ordered LaOBr0.5Cl0.5 (space group P4mm) by HSE06 hybrid DFT => calculated minimum direct band gap 5.49 eV